Simulation summary

Crystal	Symmetry	Functional	Remark	ΔE_mix vs. P63/mmc MoN and P63/mmc WN [meV per atom]
Mo3W5N8	C2/m	HSE06	doubtful: it includes the strain energy of another functional's geometry	2.693